Calculated properties

At the r2SCAN+rVV10 level, the 180° (100) domain wall of tetragonal PbTiO3 (remark: not checked against measurements) shows a wall energy of 221.6 mJ/m², a barrier for the whole wall to move one step of 137.0 mJ/m², a field that removes the barrier for the whole wall to move at 0 K of 5.1 MV/cm, a change in polarization across the wall of 193.3 μC/cm², an expansion across the wall of 0 pm and a largest Bloch-like polar displacement in the wall of 0.000 Å.

According to PBEsol on r2SCAN+rVV10 geometries, the 180° domain wall on (010) in polar orthorhombic (Pca21) Hf0.875Ti0.125O2 (with the tetragonal pattern kept and the polar layers in register, one random arrangement of 216 sites) (remark: not checked against measurements) has a wall energy of 286 mJ/m² and a mean barrier for the wall to move one step, held flat (with oxygen staying in its cation tetrahedron) of 87 mJ/m².

At the HSE06 on r2SCAN+rVV10 geometries level, the 180° domain wall on (10-10) in wurtzite AlN (the zigzag inversion boundary IDB*, at -4% biaxial strain across the polar axis) (remark: not checked against measurements) shows a wall energy of 291.7 mJ/m² and a barrier for the whole wall to move one step of 811.2 mJ/m².

According to DFT (r2SCAN), the (100) 180° domain wall in orthorhombic Pca21 Zr0.75Hf0.25O2 (with the tetragonal pattern kept and the polar layers shifted by half a cell, cations ordered with one Hf in each 12-atom cell) (remark: not checked against measurements; the cell's two walls may interact) has a wall energy of 355.1 mJ/m² and a barrier for the whole wall to move one step (with oxygen staying in its cation tetrahedron) of 8.3 mJ/m².

At the LDA on r2SCAN+rVV10 geometries level, a 180° ferroelectric domain wall lying in the (10-10) plane of wurtzite ZnS (m-plane IDB*, -2% basal-plane biaxial strain) (remark: not checked against measurements) shows a wall energy of 207.5 mJ/m² and a barrier for the whole wall to move one step of 326.9 mJ/m².

According to HSE06 on r2SCAN+rVV10 geometries, a 180° ferroelectric domain wall lying in the (10-10) plane of wurtzite Al0.917Ga0.083N (IDB* boundary (zigzag), random-alloy model with 216 sites, one configuration only) (remark: not checked against measurements) has a wall energy of 254 mJ/m² and a mean barrier for the wall to move one step, held flat of 552 mJ/m².

At the DFT (PBEsol) level, the 180° domain wall on (010) in polar orthorhombic (Pca21) HfO2 (with the tetragonal pattern reversed and the polar layers in register, which is locally Pbca, at +1% biaxial strain across the polar axis) (remark: not checked against measurements) shows a wall energy of -11.7 mJ/m², a barrier for the whole wall to move one step (with oxygen crossing the cation plane) of 238.0 mJ/m² and a change in polarization across the wall (with oxygen crossing the cation plane) of 137.5 μC/cm².

According to LDA on r2SCAN+rVV10 geometries, a 180° ferroelectric domain wall lying in the (11-20) plane of wurtzite Al0.750Y0.250N (armchair inversion domain wall, one random 240-site supercell) (remark: not checked against measurements) has a wall energy of 230 mJ/m².

At the HSE06 on r2SCAN+rVV10 geometries level, a 180° ferroelectric domain wall lying in the (21-30) plane of wurtzite Al0.500Ga0.500N (an IDB* broken by a kink at every 2.5 cells, which steps forward by shifting these kinks along, for one random draw of 216 sites with no configurational averaging) (remark: not checked against measurements) shows a wall energy of 331 mJ/m².

According to r2SCAN+rVV10, a 180° ferroelectric domain wall lying in the (11-20) plane of wurtzite Al0.667Sc0.333N (armchair inversion domain wall, one random 240-site supercell) (remark: not checked against measurements) has a wall energy of 224 mJ/m² and a mean barrier for the wall to move one step, held flat of 158 mJ/m².

At the DFT (r2SCAN) level, a 180° ferroelectric domain wall lying in the (10-10) plane of wurtzite CdSe (m-plane IDB*, -3% basal-plane biaxial strain) (remark: not checked against measurements) shows a wall energy of 117.1 mJ/m², a barrier for the whole wall to move one step of 224.0 mJ/m² and a change in polarization across the wall of 106.9 μC/cm².

At the DFT (PBEsol) level, a 180° ferroelectric domain wall lying in the (21-30) plane of wurtzite MgSe (kinked IDB*, kink spacing 2½ cells, migrating by kink motion, -3% biaxial strain perpendicular to the polar axis) (remark: not checked against measurements) shows a wall energy of 107.5 mJ/m², a barrier for the whole wall to move one step of 78.4 mJ/m² and a change in polarization across the wall of 111.3 μC/cm².

According to LDA on r2SCAN+rVV10 geometries, the 180° domain wall on (31-40) in wurtzite MgTe (an IDB* with a kink every 3½ cells, whose step moves those kinks, at +3% biaxial strain across the polar axis) (remark: not checked against measurements) has a wall energy of 58.9 mJ/m² and a barrier for the whole wall to move one step of 29.6 mJ/m².

At the HSE06 on r2SCAN+rVV10 geometries level, a 180° ferroelectric domain wall lying in the (11-20) plane of wurtzite Zn0.917Mg0.083O (armchair inversion domain wall, one random 240-site supercell) (remark: not checked against measurements) shows a wall energy of 163 mJ/m² and a mean barrier for the wall to move one step, held flat of 128 mJ/m².

At the LDA on r2SCAN+rVV10 geometries level, a 180° ferroelectric domain wall lying in the (31-40) plane of wurtzite GaN (array of kinks spaced 3.5 cells apart on an IDB*, wall moves as the kinks move) (remark: not checked against measurements) shows a wall energy of 388.1 mJ/m² and a barrier for the whole wall to move one step of 156.9 mJ/m².

According to LDA on r2SCAN+rVV10 geometries, the 180° domain wall on (10-10) in wurtzite Al0.833Lu0.167N (the zigzag inversion boundary IDB*, one random arrangement of 216 sites) (remark: not checked against measurements) has a wall energy of 207 mJ/m² and a mean barrier for the wall to move one step, held flat of 466 mJ/m².